formula & space group & case & functional & remark & result \\
\hline
Nb₆C₅N & #162 & neutral N-on-C antisite defect (site 3 of 3), 36-site supercell & PBEsol & - & DOS within ~0.4 eV of EF 0.413 states/eV per atom \\
WMoSiGe3 & Amm2 & - & HSE12 & - & DOS within ~0.4 eV of EF 0.077 states/eV per atom \\
CoCuIn & Cmcm & Au substituting for Co, 1 in 8 & r2SCAN & - & DOS within ~0.4 eV of EF 0.495 states/eV per atom; spin polarisation in the vicinity of the Fermi level -5.17 %; total spin magnetic moment of the cell 1.63 Bohr magnetons; largest local magnetic moment (spin contribution) 1.767 Bohr magnetons \\
RhCo₃ & #194 & neutral interstitial C atom, 24-site supercell & BEEF-vdW & - & DOS within ~0.4 eV of EF 1.043 states/eV per atom; spin polarisation in the vicinity of the Fermi level -37.76 %; largest local magnetic moment (spin contribution) 1.757 Bohr magnetons \\
4Hc-TaSe2 & P63mc & Hf substituting for Ta (site 1 of 2), 1 in 16 & LDA & doubtful: the cells may differ in a second way, such as a distortion that only some of them made, so their differences needn't come from the stated change & DOS within ~0.4 eV of EF 0.637 states/eV per atom \\
CaRhSn₂ & #11 & - & r2SCAN+D3(BJ) & - & DOS within ~0.4 eV of EF 0.360 states/eV per atom \\
Hf3Ru4Al & Pmmm & - & LDA & - & DOS within ~0.4 eV of EF 0.350 states/eV per atom \\
ordered Zr₀.₇₅Ti₀.₂₅N & #2 & substitutional O on the N site (next to 1 Ti and 5 Zr), 1-in-16 replacement & r2SCAN & - & DOS within ~0.4 eV of EF 0.369 states/eV per atom \\
VWB₄ & #47 & - & rev-vdW-DF2 & - & DOS within ~0.4 eV of EF 0.481 states/eV per atom \\
Am & #139 & neutral lattice vacancy, 32-site supercell & LDA & - & DOS within ~0.4 eV of EF 2.119 states/eV per atom; spin polarisation in the vicinity of the Fermi level 4.13 %; total spin magnetic moment of the cell 6.739 Bohr magnetons; largest local magnetic moment (spin contribution) 6.016 Bohr magnetons \\
Zr2Pd2Ag2InAl & P-4m2 & neutral Al-on-In antisite, 32-atom cell & mBEEF & - & DOS within ~0.4 eV of EF 0.411 states/eV per atom \\
Y2Au2Zn2Hg & C2/m & - & MS-PBEl & - & DOS within ~0.4 eV of EF 0.497 states/eV per atom \\
Mg₅YAg₆ & #10 & substitutional In on the Mg site (site 1 of 3), 20% In doping & r2SCAN+SOC & - & DOS within ~0.4 eV of EF 0.263 states/eV per atom \\
Mg3Y3Au2Ga & P-62m & neutral Y vacancy, 27-atom cell & r2SCAN & - & DOS within ~0.4 eV of EF 0.637 states/eV per atom \\
Ru₃P₂ & #164 & neutral P vacancy, 30-site supercell & HSE06 & - & DOS within ~0.4 eV of EF 0.426 states/eV per atom \\
V₄FeGe₃ & #15 & substitutional Co on the Fe site, 1-in-4 replacement & PBEsol & - & DOS within ~0.4 eV of EF 0.896 states/eV per atom; spin polarisation in the vicinity of the Fermi level -3.78 %; total spin magnetic moment of the cell 6.857 Bohr magnetons; largest local magnetic moment (spin contribution) 1.810 Bohr magnetons \\
Hf3Si & Pm-3n & Ge substituting for Si, 25% Ge & MS1 & - & DOS within ~0.4 eV of EF 1.017 states/eV per atom \\
L12 Pt₃In & #221 & substitutional Bi on the In site, 1-in-8 replacement & HISS & - & DOS within ~0.4 eV of EF 0.482 states/eV per atom \\
CoNi₃Al₂ & #99 & neutral Al-on-Ni antisite defect (site 1 of 3), 24-site supercell & PBEsol & - & DOS within ~0.4 eV of EF 0.957 states/eV per atom; spin polarisation in the vicinity of the Fermi level -16.99 %; largest local magnetic moment (spin contribution) 0.414 Bohr magnetons \\
Nb2CSb & R-3m & Ge substituting for Sb, 1 in 13 & r2SCAN+D3(BJ) & - & DOS within ~0.4 eV of EF 0.615 states/eV per atom \\
ScPt₆In & #123 & - & PBEsol & - & DOS within ~0.4 eV of EF 0.599 states/eV per atom \\
Ti2TaFe & P4/mmm & neutral C interstitial, 32-atom cell & r2SCAN & - & DOS within ~0.4 eV of EF 0.695 states/eV per atom \\
BaMg6Ga4 & P-6m2 & neutral Ga vacancy (9-fold site), 33-atom cell & r2SCAN & - & DOS within ~0.4 eV of EF 0.336 states/eV per atom \\
La₃Pt₄ & #148 & substitutional Co on the Pt site (site 2 of 3), 1-in-16 replacement & HISS & - & DOS within ~0.4 eV of EF 0.374 states/eV per atom \\
Hf₄TaSe₅Te₅ & #156 & neutral Te vacancy (site 3 of 5), 45-site supercell & HSE06+D3(BJ) & doubtful: the cells may differ in a second way, such as a distortion that only some of them made, so their differences needn't come from the stated change & DOS within ~0.4 eV of EF 0.228 states/eV per atom \\
Y4Sn3 & I-43d & - & r2SCAN+SOC & - & DOS within ~0.4 eV of EF 0.483 states/eV per atom \\
Hf₃Ni₂Si₄ & #12 & - & LDA & - & DOS within ~0.4 eV of EF 0.372 states/eV per atom \\
La₂Pd₄Al₃Si & #115 & substitutional Pt on the Pd site (site 2 of 3), 1-in-16 replacement & MS0 & - & DOS within ~0.4 eV of EF 0.605 states/eV per atom \\
ScPtAu & #107 & substitutional Ti on the Sc site, 20% Ti doping & HSE06 & - & DOS within ~0.4 eV of EF 0.374 states/eV per atom \\
Ca₂Rh₃CuSb₄ & #115 & neutral Sb vacancy (site 2 of 3), 30-site supercell & HSE06 & - & DOS within ~0.4 eV of EF 0.443 states/eV per atom \\
B2 RuSi & - & - & HSE06 & - & DOS within ~0.4 eV of EF 0.117 states/eV per atom \\
Si5CGe4 & P1 & P substituting for Ge (site 4 of 4), 1 in 12 & HSE06 & doubtful: the cells may differ in a second way, such as a distortion that only some of them made, so their differences needn't come from the stated change & DOS within ~0.4 eV of EF 0.090 states/eV per atom \\